DFT results

crystal; space group; system; theory; result
hexagonal TiMoTe4; P-6m2, no. 187; Sb(Mo) center, 1 out of 4; TPSS; DOS within ~0.4 eV of E_F 0.656 states/eV per atom
orthorhombic CoAuSi2; Pmn2_1, no. 31; (100) face, thickness t = 5.2 Å; DFT (PBEsol); DOS within ~0.2 eV of E_F 0.475 states/eV per atom